Calculated properties

wurtzite CoO(0001) with 5.7 bridging OH per nm² (a model of cobalt's native oxide), reaction C5H7O2* + H2O → Hacac + OH* at a full inhibitor layer of acetylacetone (enol) (bound by Hacac + OH* → C5H7O2* + H2O; 2.8 per nm²), 1.40 nm² cell, gas at 10 Pa | transition-state theory on r²SCAN+rVV10 (remark: this method missed its lab check on layers' densities and losses) | Arrhenius desorption energy E_des of the gaseous product, T = 250 °C 0.61 eV | log10 of the pre-exponential factor for product desorption in s⁻¹ at 250 °C 18.5 | log10(k_des/s⁻¹) of the gaseous product at 250 °C 12.5
amorphous SiO2 with 4.1×10¹⁴ OH/cm², reaction O-H* + MoO2Br2 → O-MoO2Br* + HBr, 1.45 nm² cell, gas at 10 Pa | transition-state theory on HSE06-D3(BJ)//r²SCAN+rVV10 (remark: not checked against measurements; one patch of a glass that a learned potential made; the slab has a lower form) | Arrhenius desorption energy E_des of the gaseous product, T = 250 °C 0.32 eV | log10(k_des/s⁻¹) of the gaseous product at 250 °C 11.8
amorphous Ta2O5 with 4.7×10¹⁴ OH/cm², reaction O-H* + Hf(OiPr)4 → O-Hf(OiPr)3* + iPrOH (Hf(OiPr)4 = tetraisopropoxohafnium), 1.27 nm² cell, gas at 10 Pa | transition-state theory on r²SCAN+rVV10 (remark: not checked against measurements; an upper limit; one patch of a glass that a learned potential made; the path is probably at a poor site; the slab has a lower form) | Arrhenius desorption energy E_des of the gaseous product, T = 250 °C 0.52 eV | log10 of the pre-exponential factor for product desorption in s⁻¹ at 250 °C 17.1 | log10(k_des/s⁻¹) of the gaseous product at 250 °C 12.0
amorphous Si3N4 with 4.3 NH2 and 4.3 NH per nm², reaction N-H* + SiCl4 → N-SiCl3* + HCl, 1.16 nm² cell, gas at 10 Pa | transition-state theory on ωB97M-V//r²SCAN+rVV10 (remark: not checked against measurements; its edge-sharing tetrahedra may be unusually reactive; one patch of a glass that a learned potential made; the adsorbed by-product has given its proton to another atom; the slab has a lower form) | Arrhenius desorption energy E_des of the gaseous product, T = 250 °C 1.10 eV | log10(k_des/s⁻¹) of the gaseous product at 250 °C 5.6
Mo native oxide, modeled as a-MoO3 with 4.1 OH/nm², reaction O-H* + Hf(NMe2)4 → O-Hf(NMe2)3* + HNMe2 (Hf(NMe2)4 = tetrakis(dimethylamido)hafnium) at a full inhibitor layer of ethanol (bound by EtOH + OH* → C2H5O* + H2O; 3.4 per nm²), less one molecule per cell,, 1.46 nm² cell, gas at 10 Pa | transition-state theory on r²SCAN+rVV10 (remark: not checked against measurements; may be too low, as electrons probably enter the slab's coarsely sampled conduction band; one patch of a glass that a learned potential made; with estimated vibrations) | Arrhenius desorption energy E_des of the gaseous product, T = 250 °C 1.06 eV | log10 of the pre-exponential factor for product desorption in s⁻¹ at 250 °C 18.8 | log10(k_des/s⁻¹) of the gaseous product at 250 °C 8.6
amorphous HfO2 with 6.7×10¹⁴ OH/cm², reaction O-H* + HfI4 → O-HfI3* + HI at a full inhibitor layer of acetylacetone (enol) (bound by Hacac + OH* → C5H7O2* + H2O; 3.3 per nm²), less one molecule per cell,, 1.19 nm² cell, gas at 10 Pa | transition-state theory on ωB97M-V//r²SCAN+rVV10 (remark: not checked against measurements; one patch of a glass that a learned potential made; the separated products may be too high; with estimated vibrations) | Arrhenius desorption energy E_des of the gaseous product, T = 250 °C 0.33 eV | log10(k_des/s⁻¹) of the gaseous product at 250 °C 12.3
amorphous TiO2 with 4.1×10¹⁴ OH/cm², reaction OH* + EtOH → OEt* + H2O (EtOH = ethanol), 1.46 nm² cell, gas at 10 Pa | transition-state theory on HSE06-D3(BJ)//r²SCAN+rVV10 (remark: not checked against measurements; one patch of a glass that a learned potential made) | Arrhenius desorption energy E_des of the gaseous product, T = 250 °C 0.56 eV | log10(k_des/s⁻¹) of the gaseous product at 250 °C 10.6
Cu (111), bare, reaction C4H10O3P* + H2 → BuPO3H2 + H* at a full inhibitor layer of butylphosphonic acid (bound by BuPO3H2 → PC4H10O3* + ½ H2; 5.4 per nm²), 1.48 nm² cell, gas at 10 Pa | transition-state theory on optB88-vdW//r²SCAN+rVV10 (remark: r2SCAN+rVV10 missed its lab check on layers' densities and losses) | Arrhenius desorption energy E_des of the gaseous product, T = 250 °C 1.85 eV | log10(k_des/s⁻¹) of the gaseous product at 250 °C 3.5
amorphous Al2O3 with 7.2×10¹⁴ OH/cm², reaction O-H* + MoCp2H2 → O-MoH2(C5H5)* + CpH (MoCp2H2 = bis(cyclopentadienyl)dihydridomolybdenum), 1.11 nm² cell, gas at 10 Pa | transition-state theory on optB88-vdW//r²SCAN+rVV10 (remark: not checked against measurements; one patch of a glass that a learned potential made; the slab has a lower form) | Arrhenius desorption energy E_des of the gaseous product, T = 250 °C 0.65 eV | log10(k_des/s⁻¹) of the gaseous product at 250 °C 11.5
amorphous WO3 with 4.1 OH per nm² (a model of tungsten's native oxide), reaction [C4H12NSi]H* + Hf(NMe2)4 → [C4H12NSi]Hf(NMe2)3* + HNMe2 (Hf(NMe2)4 = tetrakis(dimethylamido)hafnium) at a full inhibitor layer of bis(dimethylamino)dimethylsilane (bound by SiMe2(NMe2)2 + 2 H* → SiC4H13N* + C2H7N; 2.0 per nm²), 1.46 nm² cell, gas at 10 Pa | transition-state theory on r²SCAN+rVV10 (remark: not checked against measurements; one patch of a glass that a learned potential made; other bonds change too; the reference layer relaxed to a lower form; with estimated vibrations) | Arrhenius desorption energy E_des of the gaseous product, T = 250 °C 0.80 eV | log10 of the pre-exponential factor for product desorption in s⁻¹ at 250 °C 17.2 | log10(k_des/s⁻¹) of the gaseous product at 250 °C 9.5
Ru (0001), bare, reaction [C2H5O]* + Ru(tmm)(CO)3 → [C2H5O]Ru(tmm)(CO)2* + CO (Ru(tmm)(CO)3 = tricarbonyl(trimethylenemethane)ruthenium) at a full inhibitor layer of ethanol (bound by EtOH → C2H5O* + ½ H2; 5.7 per nm²), less one molecule per cell,, 1.57 nm² cell, gas at 10 Pa | transition-state theory on optB88-vdW//r²SCAN+rVV10 (remark: not checked against measurements; with estimated vibrations) | Arrhenius desorption energy E_des of the gaseous product, T = 250 °C 0.39 eV | log10(k_des/s⁻¹) of the gaseous product at 250 °C 10.9
AlN(0001), with NH2 on three in four of the top Al atoms and NH3 on the rest, reaction N-H* + Hf(MeCp)2Me2 → N-Hf(MeCp)2Me* + CH4 (with that N pulled off the surface in the product's settled form, so that the unit has no bond to the surface; Hf(MeCp)2Me2 = dimethylbis(methylcyclopentadienyl)hafnium), 1.00 nm² cell, gas at 10 Pa | transition-state theory on ωB97M-V//r²SCAN+rVV10 (remark: not checked against measurements; a product has no bond to the surface, and might desorb; the polar slab has an unscreened field) | Arrhenius desorption energy E_des of the gaseous product, T = 250 °C 0.16 eV | log10(k_des/s⁻¹) of the gaseous product at 250 °C 11.5
Cu2O(100) with a bridging OH density of 5.6 nm⁻², as a model of the native oxide on Cu, reaction Ru(tmm)(CO)3 → Ru(tmm)(CO)2* + CO (Ru(tmm)(CO)3 = tricarbonyl(trimethylenemethane)ruthenium) at a full inhibitor layer of aniline (bound by aniline + OH* → C6H6N* + H2O; 4.2 per nm²), less one molecule per cell,, 1.43 nm² cell, gas at 10 Pa | transition-state theory on r²SCAN+rVV10 (remark: not checked against measurements; with estimated vibrations) | Arrhenius desorption energy E_des of the gaseous product, T = 250 °C 0.38 eV | log10 of the pre-exponential factor for product desorption in s⁻¹ at 250 °C 15.8 | log10(k_des/s⁻¹) of the gaseous product at 250 °C 12.1
H-terminated Si0.5Ge0.5(100)-(2×1) (one H per dimer atom), reaction Si-H* + HfCl4 → Si-Cl* + HfHCl3, 1.22 nm² cell, gas at 10 Pa | transition-state theory on HSE06-D3(BJ)//r²SCAN+rVV10 (remark: not checked against measurements; one random arrangement of the alloy) | Arrhenius desorption energy E_des of the gaseous product, T = 250 °C 0.72 eV | log10(k_des/s⁻¹) of the gaseous product at 250 °C 10.4